{"compound": "SnHg2Zn2S5", "space_group": "Imm2", "method": "revTPSS", "ΔH_f [eV/atom]": -0.3}